* gas-phase reaction Hf(SiMe3)(NMe2)3 → Hf(NMe2)3 + SiMe3: CCSD(T)//PBE0-D3(BJ) (remark: not checked against measurements) enthalpy of bond dissociation at 298 K 288.5 kJ/mol
* gas-phase reaction Hf(OMe)4(OH2) → Hf(OMe)4 + H2O: ωB97M(2)//PBE0-D3(BJ) (remark: not checked against measurements) enthalpy of bond dissociation at 298 K 44.6 kJ/mol
* the gas-phase reaction Si(iBu)4 → Si(iBu)3 + iBu: ωB97M-V//PBE0-D3(BJ) enthalpy of bond dissociation at 298 K 379.5 kJ/mol, Δ$_{r}$G (298 K, 1 bar) 310 kJ/mol, Δ$_{r}$G (500 K, 1 bar) 262 kJ/mol, Δ$_{r}$G (700 K, 1 bar) 214 kJ/mol
* gas-phase reaction NbCl4(SH) → NbCl4 + SH: r2SCAN-D4//PBE0-D3(BJ) (remark: not checked against measurements) enthalpy of bond dissociation at 298 K 228.2 kJ/mol
* the gas-phase reaction B(iBu)3 → B(iBu)2 + iBu: ωB97M-V//PBE0-D3(BJ) (remark: not checked against measurements) enthalpy of bond dissociation at 298 K 424.7 kJ/mol, Δ$_{r}$G (298 K, 1 bar) 359 kJ/mol, Δ$_{r}$G (500 K, 1 bar) 312 kJ/mol, Δ$_{r}$G (700 K, 1 bar) 265 kJ/mol
* gas-phase reaction SeH2 → SeH + H: r2SCAN-D4//PBE0-D3(BJ) enthalpy of bond dissociation at 298 K 323.8 kJ/mol
* the gas-phase reaction La(NHtBu)3 → La(NHtBu)2 + NHtBu: ωB97M(2)//PBE0-D3(BJ) (remark: not checked against measurements) enthalpy of bond dissociation at 298 K 365.1 kJ/mol
* gas-phase reaction Si(GeH3)(NMe2)3 → Si(NMe2)3 + GeH3: PBE0-D3(BJ) enthalpy of bond dissociation at 298 K 303.5 kJ/mol, ΔS of reaction at T = 298 K and p = 1 bar 177 J/(mol K)
* gas-phase reaction Cu(hfac)(NH3) → Cu(hfac) + NH3, hfac: hexafluoroacetylacetonato: ωB97M(2)//PBE0-D3(BJ) (remark: this method missed its lab check) enthalpy of bond dissociation at 298 K 146.1 kJ/mol
* gas-phase reaction SnMe3(NEt2) → SnMe2(NEt2) + Me: CCSD(T)//PBE0-D3(BJ) enthalpy of bond dissociation at 298 K 281.0 kJ/mol
* gas-phase reaction Zr(tBu)Cl3 → ZrCl3 + tBu: ωB97M-V//PBE0-D3(BJ) (remark: not checked against measurements) enthalpy of bond dissociation at 298 K 252.1 kJ/mol, Δ$_{r}$G (298 K, 1 bar) 197 kJ/mol, Δ$_{r}$G (500 K, 1 bar) 158 kJ/mol, Δ$_{r}$G (700 K, 1 bar) 120 kJ/mol
* gas-phase reaction Cu(guan) → Cu + guan, guan: N,N'-diisopropyl-2-dimethylamidoguanidinato: ωB97M(2)//PBE0-D3(BJ) (remark: not checked against measurements) enthalpy of bond dissociation at 298 K 278.7 kJ/mol
* gas-phase reaction LaCl3(OH2) → LaCl3 + H2O: ωB97M(2)//PBE0-D3(BJ) (remark: not checked against measurements) enthalpy of bond dissociation at 298 K 96.5 kJ/mol
* the gas-phase reaction InMe(OH)2 → In(OH)2 + Me: r2SCAN-D4//PBE0-D3(BJ) (remark: not checked against measurements) enthalpy of bond dissociation at 298 K 230.7 kJ/mol
* gas-phase reaction Zn(NMe2)(OiPr) → Zn(NMe2) + OiPr: PBE0-D3(BJ) (remark: not checked against measurements) enthalpy of bond dissociation at 298 K 344.0 kJ/mol, ΔS of reaction at T = 298 K and p = 1 bar 170 J/(mol K)
* gas-phase reaction Ti(vinyl)(OMe)3 → Ti(OMe)3 + vinyl: PBE0-D3(BJ) (remark: not checked against measurements) enthalpy of bond dissociation at 298 K 263.2 kJ/mol, ΔS of reaction at T = 298 K and p = 1 bar 203 J/(mol K)
* gas-phase reaction RuCpMe(CO)2 → RuCpMe(CO) + CO: r2SCAN-D4//PBE0-D3(BJ) (remark: this method missed its lab check) enthalpy of bond dissociation at 298 K 234.1 kJ/mol
* the gas-phase reaction IrH(PF3)4 → Ir(PF3)4 + H: ωB97M(2)//PBE0-D3(BJ) (remark: not checked against measurements) enthalpy of bond dissociation at 298 K 357.4 kJ/mol
* gas-phase reaction Mo(MeCp)(CO)2(NO) → Mo(MeCp)(CO)(NO) + CO: CCSD(T)//PBE0-D3(BJ) enthalpy of bond dissociation at 298 K 202.9 kJ/mol
* gas-phase reaction SiBr(NMe2)3 → SiBr(NMe2)2 + NMe2: PBE0-D3(BJ) (remark: not checked against measurements) enthalpy of bond dissociation at 298 K 382.1 kJ/mol, ΔS of reaction at T = 298 K and p = 1 bar 193 J/(mol K)
* gas-phase reaction GaCp3 → GaCp2 + Cp: r2SCAN-D4//PBE0-D3(BJ) (remark: not checked against measurements; a species has a lower, rearranged form) enthalpy of bond dissociation at 298 K 234.8 kJ/mol
* gas-phase reaction HfCl(OiPr)3 → Hf(OiPr)3 + Cl: r2SCAN-D4//PBE0-D3(BJ) (remark: not checked against measurements) enthalpy of bond dissociation at 298 K 521.1 kJ/mol
* gas-phase reaction W(CO)5(PEt3) → W(CO)5 + PEt3: PBE0-D3(BJ) (remark: this method missed its lab check) enthalpy of bond dissociation at 298 K 239.4 kJ/mol, ΔS of reaction at T = 298 K and p = 1 bar 191 J/(mol K)
* gas-phase reaction MgCp(OEt) → MgCp + OEt: r2SCAN-D4//PBE0-D3(BJ) (remark: not checked against measurements) enthalpy of bond dissociation at 298 K 367.8 kJ/mol
* gas-phase reaction Si(NMe2)3(dmae) → Si(NMe2)3 + dmae, dmae: 2-dimethylaminoethoxo: PBE0-D3(BJ) (remark: not checked against measurements) enthalpy of bond dissociation at 298 K 463.9 kJ/mol, ΔS of reaction at T = 298 K and p = 1 bar 228 J/(mol K)
* gas-phase reaction Ag(dmae) → Ag + dmae, dmae: 2-dimethylaminoethoxo: ωB97M(2)//PBE0-D3(BJ) (remark: not checked against measurements) enthalpy of bond dissociation at 298 K 223.6 kJ/mol
* the gas-phase reaction Ta(NMe2)2 → Ta(NMe2) + NMe2: CCSD(T)//PBE0-D3(BJ) (remark: not checked against measurements; the program warned about an electronic state) enthalpy of bond dissociation at 298 K 409.8 kJ/mol
* gas-phase reaction PbF2 → PbF + F: PBE0-D3(BJ) (remark: spin-orbit coupling is treated only roughly) enthalpy of bond dissociation at 298 K 419.8 kJ/mol, ΔS of reaction at T = 298 K and p = 1 bar 116 J/(mol K)
* gas-phase reaction AlCl2(NHiPr) → AlCl2 + NHiPr: ωB97M(2)//PBE0-D3(BJ) (remark: not checked against measurements) enthalpy of bond dissociation at 298 K 425.5 kJ/mol
* gas-phase reaction SnMe3(NEtMe) → SnMe2(NEtMe) + Me: CCSD(T)//PBE0-D3(BJ) enthalpy of bond dissociation at 298 K 278.8 kJ/mol
* gas-phase reaction Zr(NMe2)3(acac) → Zr(NMe2)2(acac) + NMe2, acac: acetylacetonato: r2SCAN-D4//PBE0-D3(BJ) (remark: not checked against measurements) enthalpy of bond dissociation at 298 K 268.9 kJ/mol
* the gas-phase reaction SnMe3Br → SnMe2Br + Me: ωB97M(2)//PBE0-D3(BJ) enthalpy of bond dissociation at 298 K 294.5 kJ/mol